Simulation summary

transition-state theory on r²SCAN+rVV10 run on Si32C16O48H32 supercell representing OSG (SiCOH) with one CH2 bridge per three oxygen bridges, reaction Si-O + HF → Si-F + H-O of one molecule with one Si-O bond, one bond selected for low E_TS, r = 1.63 Å, θ(Si–O–Si) = 138°, nearest neighbors of attacked Si: 3 O and 1 C, of leaving O: 2 Si (remark: not checked against measurements; the glass is a bond-switching model; the highest of 2 saddles; no tunnelling or back reaction) finished: log10 of the prefactor in s⁻¹ (including the zero-point term, 25 °C) = 12.8, log10 of the rate constant in s⁻¹ (once the molecule is beside the bond, 400 °C) = 5.6, log10 of the rate per bond in s⁻¹ (in equilibrium with the gas at 1 bar, 400 °C) = 2.6, log10 of the prefactor in s⁻¹ (including the zero-point term, 400 °C) = 12.1, log10 of the rate constant in s⁻¹ (once the molecule is beside the bond, 900 °C) = 8.1, log10 of the rate per bond in s⁻¹ (in equilibrium with the gas at 1 bar, 900 °C) = 3.8
transition-state theory on r²SCAN+rVV10 run on amorphous SiCN:H dielectric whose H atomic fraction is 39% (represented by Si36N22C28H54), reaction Si-C + HCl → Si-Cl + H-C of one molecule with one Si-C bond, one representative bond, r = 1.85 Å, attacked atom Si (neighbors H ×1, N ×1, C ×2), leaving atom C (neighbors H ×1, Si ×3, angles to the bond 106°/110°/116°) (remark: not checked against measurements; the glass is a bond-switching model; the highest of 2 saddles; rough, as the saddle's unstable mode wasn't resolved; no tunnelling or back reaction) finished: log10 of the prefactor in s⁻¹ (including the zero-point term, 900 °C) = 12.0
transition-state theory on r²SCAN+rVV10 run on organosilicate glass (SiCOH) with one methyl group to each Si (modelled as Si22C22O33H66), reaction Si-O + HF → Si-F + H-O of one molecule with one Si-O bond, at one 1.63 Å bond picked for a low product, with the attacked Si bonded to 3 O and 1 C, and the leaving O to 2 Si at an angle of 135° to the bond (remark: not checked against measurements; the glass is a bond-switching model; no tunnelling or back reaction) finished: log10 of the prefactor in s⁻¹ (including the zero-point term, 900 °C) = 12.3
transition-state theory on r²SCAN+rVV10 run on non-crystalline SiC hydrogenated to 42 at.% H (cell formula Si40C44H60), reaction Si-C + HF → Si-F + H-C of one molecule with one Si-C bond, at one 1.91 Å bond picked for a low product, with the attacked Si bonded to 1 H and 3 C, and the leaving C to 1 H and 3 Si at angles of 101°, 103° and 131° to the bond (remark: not checked against measurements; the glass is a bond-switching model; no tunnelling or back reaction) finished: log10 of the prefactor in s⁻¹ (including the zero-point term, 25 °C) = 14.5, log10 of the rate constant in s⁻¹ (once the molecule is beside the bond, 400 °C) = 2.5, log10 of the rate per bond in s⁻¹ (in equilibrium with the gas at 1 bar, 400 °C) = -2.2, log10 of the prefactor in s⁻¹ (including the zero-point term, 400 °C) = 13.4, log10 of the rate constant in s⁻¹ (once the molecule is beside the bond, 900 °C) = 6.8, log10 of the rate per bond in s⁻¹ (in equilibrium with the gas at 1 bar, 900 °C) = 1.3
transition-state theory on r²SCAN+rVV10 run on porous methylated silica glass (SiCOH) containing two CH3 groups per three Si (modeled by Si27C18O45H54), reaction Si-O + H2O → Si-OH + H-O of one molecule with one Si-O bond, for one 1.61 Å Si–O bond chosen for its low-energy transition state, attacked Si coordinated by 4 O, leaving O by 2 Si, Si–O–Si angle 148° (remark: not checked against measurements; the glass is a bond-switching model; no tunnelling or back reaction) finished: log10 of the prefactor in s⁻¹ (including the zero-point term, 25 °C) = 13.2, log10 of the rate constant in s⁻¹ (once the molecule is beside the bond, 400 °C) = 2.1, log10 of the rate per bond in s⁻¹ (in equilibrium with the gas at 1 bar, 400 °C) = -2.0, log10 of the prefactor in s⁻¹ (including the zero-point term, 400 °C) = 12.1, log10 of the rate constant in s⁻¹ (once the molecule is beside the bond, 900 °C) = 6.1, log10 of the rate per bond in s⁻¹ (in equilibrium with the gas at 1 bar, 900 °C) = 1.1
transition-state theory on r²SCAN+rVV10 run on reduced-density amorphous SiO2, reaction Si-O + HF → Si-F + H-O of one molecule with one Si-O bond, attack at the Si of one SiO4 unit, 1.62 Å bond taken as typical, leaving O shared by 2 Si with a bridging angle of 125° (remark: not checked against measurements; the glass is a bond-switching model; the attacked bond doesn't fully break; no tunnelling or back reaction) finished: log10 of the prefactor in s⁻¹ (including the zero-point term, 900 °C) = 13.0
transition-state theory on r²SCAN+rVV10 run on amorphous silicon oxycarbide with 9% C and no H (modelled as Si42C10O64), reaction Si-O + H2 → Si-H + H-O of one molecule with one Si-O bond, at one 1.63 Å bond picked as typical, with the attacked Si bonded to 4 O, and the leaving O to 2 Si at an angle of 134° to the bond (remark: not checked against measurements; the glass is a bond-switching model; no tunnelling or back reaction) finished: log10 of the prefactor in s⁻¹ (including the zero-point term, 25 °C) = 12.8, log10 of the rate constant in s⁻¹ (once the molecule is beside the bond, 400 °C) = -6.6, log10 of the rate per bond in s⁻¹ (in equilibrium with the gas at 1 bar, 400 °C) = -13.4, log10 of the prefactor in s⁻¹ (including the zero-point term, 400 °C) = 12.5, log10 of the rate constant in s⁻¹ (once the molecule is beside the bond, 900 °C) = 1.4, log10 of the rate per bond in s⁻¹ (in equilibrium with the gas at 1 bar, 900 °C) = -4.9
transition-state theory on r²SCAN+rVV10 run on amorphous SiO2 with one OH group to six Si (modelled as Si36O75H6), reaction Si-O + H2 → Si-H + H-O of one molecule with one Si-O bond, at one 1.63 Å bond picked for a low product, with the attacked Si bonded to 4 O, and the leaving O to 2 Si at an angle of 125° to the bond (remark: not checked against measurements; the glass is a bond-switching model; no tunnelling or back reaction) finished: log10 of the prefactor in s⁻¹ (including the zero-point term, 900 °C) = 12.0
transition-state theory on r²SCAN+rVV10 run on Zr2Al2O7 in non-crystalline form, reaction Al-O + NH3 → Al-NH2 + H-O of one molecule with one Al-O bond, one typical bond, r(Al–O) = 1.85 Å, CN(attacked Al) = 6 O, CN(leaving O) = 2 Al + 1 Zr, θ at O = 111°, 114° relative to the bond (remark: not checked against measurements; a learned potential made the glass; other bonds change too; the attacked bond doesn't fully break; no tunnelling or back reaction) finished: log10 of the prefactor in s⁻¹ (including the zero-point term, 25 °C) = 14.1, log10 of the prefactor in s⁻¹ (including the zero-point term, 400 °C) = 13.6, log10 of the prefactor in s⁻¹ (including the zero-point term, 900 °C) = 13.5
transition-state theory on r²SCAN+rVV10 run on amorphous SiOCN with 11% H (modelled as Si40O40N18C10H14), reaction Si-O + NH3 → Si-NH2 + H-O of one molecule with one Si-O bond, at one 1.68 Å bond picked for a low transition state, with the attacked Si bonded to 2 O, 1 N and 1 C, and the leaving O to 2 Si at an angle of 153° to the bond (remark: not checked against measurements; the glass is a bond-switching model; other bonds change too; the highest of 2 saddles; includes the molecule's move from another atom, where it may react more easily; no tunnelling or back reaction) finished: log10 of the prefactor in s⁻¹ (including the zero-point term, 25 °C) = 13.4, log10 of the rate constant in s⁻¹ (once the molecule is beside the bond, 400 °C) = 6.7, log10 of the prefactor in s⁻¹ (including the zero-point term, 400 °C) = 13.3, log10 of the rate constant in s⁻¹ (once the molecule is beside the bond, 900 °C) = 9.5, log10 of the prefactor in s⁻¹ (including the zero-point term, 900 °C) = 13.2
transition-state theory on r²SCAN+rVV10 run on LaAlO3 in non-crystalline form, reaction La-O + NH3 → La-NH2 + H-O of one molecule with one La-O bond, for cleavage of one typical La–O bond of length 2.59 Å, La center bound to 7 O, departing O bound to 1 Al and 3 La, angles at O of 92°, 99° and 102° to the bond (remark: not checked against measurements; a learned potential made the glass; other bonds change too; a higher saddle may lie on the way; no tunnelling or back reaction) finished: log10 of the prefactor in s⁻¹ (including the zero-point term, 25 °C) = 14.4, log10 of the prefactor in s⁻¹ (including the zero-point term, 400 °C) = 13.5, log10 of the prefactor in s⁻¹ (including the zero-point term, 900 °C) = 13.2
transition-state theory on r²SCAN+rVV10 run on Si30B8O72 glass (a borosilicate with cation ratio B:Si = 4:15), reaction B-O + NH3 → B-NH2 + H-O of one molecule with one B-O bond, at a single typical bond 1.36 Å long, where the attacked boron has 3 B–O bonds and the leaving oxygen has 1 O–B and 1 O–Si bonds 145° apart (remark: not checked against measurements; the glass is a bond-switching model; other bonds change too; includes the molecule's move from another atom, where it may react more easily; no tunnelling or back reaction) finished: log10 of the prefactor in s⁻¹ (including the zero-point term, 25 °C) = 15.7, log10 of the rate constant in s⁻¹ (once the molecule is beside the bond, 400 °C) = 0.6, log10 of the prefactor in s⁻¹ (including the zero-point term, 400 °C) = 14.2, log10 of the rate constant in s⁻¹ (once the molecule is beside the bond, 900 °C) = 6.0, log10 of the prefactor in s⁻¹ (including the zero-point term, 900 °C) = 13.8
transition-state theory on r²SCAN+rVV10 run on Al2SiO5 in non-crystalline form, reaction Si-O + H2O → Si-OH + H-O of one molecule with one Si-O bond, local geometry of one site picked for a low-energy final state: 1.61 Å bond from the attacked Si (4 O ligands) to the leaving O (bound to 1 Si and 1 Al, 113° apart) (remark: not checked against measurements; a learned potential made the glass; other bonds change too; the highest of 2 saddles; includes the molecule's move from another atom, where it may react more easily; a higher saddle may lie on the way; no tunnelling or back reaction) finished: log10 of the prefactor in s⁻¹ (including the zero-point term, 25 °C) = 14.8, log10 of the prefactor in s⁻¹ (including the zero-point term, 400 °C) = 13.9, log10 of the prefactor in s⁻¹ (including the zero-point term, 900 °C) = 13.7
transition-state theory on r²SCAN+rVV10 run on Zn2SiO4 in non-crystalline form, reaction Zn-O + H2O → Zn-OH + H-O of one molecule with one Zn-O bond, for cleavage of one typical Zn–O bond of length 2.07 Å, Zn center bound to 5 O, departing O bound to 1 Si and 3 Zn, angles at O of 96°, 117° and 121° to the bond (remark: not checked against measurements; a learned potential made the glass; other bonds change too; rough, as the saddle's unstable mode wasn't resolved; a higher saddle may lie on the way; no tunnelling or back reaction) finished: log10 of the prefactor in s⁻¹ (including the zero-point term, 25 °C) = 14.0, log10 of the prefactor in s⁻¹ (including the zero-point term, 400 °C) = 13.5, log10 of the prefactor in s⁻¹ (including the zero-point term, 900 °C) = 13.3
transition-state theory on r²SCAN+rVV10 run on MgSiO3 in non-crystalline form, reaction Si-O + HF → Si-F + H-O of one molecule with one Si-O bond, one reaction site chosen for a low transition state: 1.59 Å bond, attacked Si 4-fold coordinated by O, leaving O linked to 1 Si and 2 Mg, making angles of 90° and 135° with the bond (remark: not checked against measurements; a learned potential made the glass; other bonds change too; the highest of 2 saddles; includes the molecule's move from another atom, where it may react more easily; the attacked bond doesn't fully break; no tunnelling or back reaction) finished: log10 of the prefactor in s⁻¹ (including the zero-point term, 25 °C) = 11.6, log10 of the prefactor in s⁻¹ (including the zero-point term, 400 °C) = 12.3, log10 of the prefactor in s⁻¹ (including the zero-point term, 900 °C) = 12.5
transition-state theory on r²SCAN+rVV10 run on Si30C10O55H30 supercell representing OSG (SiCOH) with 1 terminal methyl per 3 Si, reaction Si-O + H2O → Si-OH + H-O of one molecule with one Si-O bond, attack at the Si of one SiO4 unit, 1.6 Å bond taken as typical, leaving O shared by 2 Si with a bridging angle of 145° (remark: not checked against measurements; the glass is a bond-switching model; no tunnelling or back reaction) finished: log10 of the prefactor in s⁻¹ (including the zero-point term, 25 °C) = 12.8, log10 of the rate constant in s⁻¹ (once the molecule is beside the bond, 400 °C) = 0.2, log10 of the rate per bond in s⁻¹ (in equilibrium with the gas at 1 bar, 400 °C) = -4.3, log10 of the prefactor in s⁻¹ (including the zero-point term, 400 °C) = 11.8, log10 of the rate constant in s⁻¹ (once the molecule is beside the bond, 900 °C) = 4.8, log10 of the rate per bond in s⁻¹ (in equilibrium with the gas at 1 bar, 900 °C) = -0.4
transition-state theory on r²SCAN+rVV10 run on phosphosilicate glass with one P to eight Si (modelled as Si32P4O74), reaction Si-O + NH3 → Si-NH2 + H-O of one molecule with one Si-O bond, at one 1.62 Å bond picked as typical, with the attacked Si bonded to 4 O, and the leaving O to 2 Si at an angle of 131° to the bond (remark: not checked against measurements; the glass is a bond-switching model; no tunnelling or back reaction) finished: log10 of the prefactor in s⁻¹ (including the zero-point term, 25 °C) = 11.8, log10 of the rate constant in s⁻¹ (once the molecule is beside the bond, 400 °C) = -2.7, log10 of the rate per bond in s⁻¹ (in equilibrium with the gas at 1 bar, 400 °C) = -8.1, log10 of the prefactor in s⁻¹ (including the zero-point term, 400 °C) = 11.4, log10 of the rate constant in s⁻¹ (once the molecule is beside the bond, 900 °C) = 3.2, log10 of the rate per bond in s⁻¹ (in equilibrium with the gas at 1 bar, 900 °C) = -2.8
transition-state theory on r²SCAN+rVV10 run on a-SiN:H ([H] = 20 at.%, cell composition Si44N62H26), reaction Si-N + HF → Si-F + H-N of one molecule with one Si-N bond, one 1.86 Å bond screened for low product energy, nearest neighbours 4 N for the attacked Si and 3 Si for the leaving N, whose remaining bonds lie 120° and 128° from this one (remark: not checked against measurements; the glass is a bond-switching model; no tunnelling or back reaction) finished: log10 of the prefactor in s⁻¹ (including the zero-point term, 25 °C) = 13.5, log10 of the rate constant in s⁻¹ (once the molecule is beside the bond, 400 °C) = 7.6, log10 of the rate per bond in s⁻¹ (in equilibrium with the gas at 1 bar, 400 °C) = -0.6, log10 of the prefactor in s⁻¹ (including the zero-point term, 400 °C) = 12.9, log10 of the rate constant in s⁻¹ (once the molecule is beside the bond, 900 °C) = 9.7, log10 of the rate per bond in s⁻¹ (in equilibrium with the gas at 1 bar, 900 °C) = 1.9
transition-state theory on r²SCAN+rVV10 run on borophosphosilicate glass (BPSG) with 3 B and 2 P atoms per 14 Si atoms (Si28B6P4O75 cell), reaction B-O + HCl → B-Cl + H-O of one molecule with one B-O bond, at a single typical bond 1.36 Å long, where the attacked boron has 3 B–O bonds and the leaving oxygen has 1 O–B and 1 O–Si bonds 137° apart (remark: not checked against measurements; the glass is a bond-switching model; the attacked bond doesn't fully break; no tunnelling or back reaction) finished: log10 of the prefactor in s⁻¹ (including the zero-point term, 25 °C) = 13.7, log10 of the rate constant in s⁻¹ (once the molecule is beside the bond, 400 °C) = 3.6, log10 of the rate per bond in s⁻¹ (in equilibrium with the gas at 1 bar, 400 °C) = -3.3, log10 of the prefactor in s⁻¹ (including the zero-point term, 400 °C) = 13.3, log10 of the rate constant in s⁻¹ (once the molecule is beside the bond, 900 °C) = 7.6, log10 of the rate per bond in s⁻¹ (in equilibrium with the gas at 1 bar, 900 °C) = 0.6
transition-state theory on r²SCAN+rVV10 run on amorphous SiBCN (hydrogen content 8 at.%, cell composition Si28B24N54C8H10), reaction B-N + H2 → B-H + H-N of one molecule with one B-N bond, attack on B with 1 N and 2 C neighbours at one 1.46 Å bond chosen for a low-lying transition state, the departing N having 1 B and 2 Si neighbours at 98° and 130° to the bond (remark: not checked against measurements; the glass is a bond-switching model; the attacked bond doesn't fully break; no tunnelling or back reaction) finished: log10 of the prefactor in s⁻¹ (including the zero-point term, 25 °C) = 8.8, log10 of the prefactor in s⁻¹ (including the zero-point term, 400 °C) = 9.1, log10 of the prefactor in s⁻¹ (including the zero-point term, 900 °C) = 9.1
transition-state theory on r²SCAN+rVV10 run on Si2N2O in non-crystalline form, reaction Si-O + H2 → Si-H + H-O of one molecule with one Si-O bond, one bond selected for low E_TS, r = 1.64 Å, θ(Si–O–Si) = 115°, nearest neighbors of attacked Si: 1 O and 3 N, of leaving O: 2 Si (remark: not checked against measurements; a learned potential made the glass; the attacked bond doesn't fully break; no tunnelling or back reaction) finished: log10 of the prefactor in s⁻¹ (including the zero-point term, 25 °C) = 12.3, log10 of the rate constant in s⁻¹ (once the molecule is beside the bond, 400 °C) = -0.3, log10 of the rate per bond in s⁻¹ (in equilibrium with the gas at 1 bar, 400 °C) = -6.5, log10 of the prefactor in s⁻¹ (including the zero-point term, 400 °C) = 12.2, log10 of the rate constant in s⁻¹ (once the molecule is beside the bond, 900 °C) = 4.8, log10 of the rate per bond in s⁻¹ (in equilibrium with the gas at 1 bar, 900 °C) = -1.0
transition-state theory on r²SCAN+rVV10 run on fluorosilicate glass (SiOF) with 7% F (modelled as Si36F8O68), reaction Si-O + HF → Si-F + H-O of one molecule with one Si-O bond, at one 1.62 Å bond picked as typical, with the attacked Si bonded to 4 O, and the leaving O to 2 Si at an angle of 142° to the bond (remark: not checked against measurements; the glass is a bond-switching model; no tunnelling or back reaction) finished: log10 of the prefactor in s⁻¹ (including the zero-point term, 900 °C) = 11.5
transition-state theory on r²SCAN+rVV10 run on amorphous MgAl2O4, reaction Al-O + H2O → Al-OH + H-O of one molecule with one Al-O bond, at one 1.83 Å bond picked for a low transition state, with the attacked Al bonded to 4 O, and the leaving O to 3 Al at angles of 112° and 131° to the bond (remark: not checked against measurements; a learned potential made the glass; other bonds change too; no tunnelling or back reaction) finished: log10 of the prefactor in s⁻¹ (including the zero-point term, 25 °C) = 13.8, log10 of the prefactor in s⁻¹ (including the zero-point term, 400 °C) = 13.4, log10 of the prefactor in s⁻¹ (including the zero-point term, 900 °C) = 13.3
transition-state theory on r²SCAN+rVV10 run on Ta2O5 in non-crystalline form, reaction Ta-O + HF → Ta-F + H-O of one molecule with one Ta-O bond, for cleavage of one 2.01 Å bond selected for a low transition-state energy, where the attacked Ta has 5 O neighbors and the departing O has 3 Ta neighbors, with angles of 100° and 141° to the bond at that O (remark: not checked against measurements; a learned potential made the glass; the attacked bond doesn't fully break; no tunnelling or back reaction) finished: log10 of the prefactor in s⁻¹ (including the zero-point term, 25 °C) = 13.4, log10 of the prefactor in s⁻¹ (including the zero-point term, 400 °C) = 13.0, log10 of the prefactor in s⁻¹ (including the zero-point term, 900 °C) = 12.9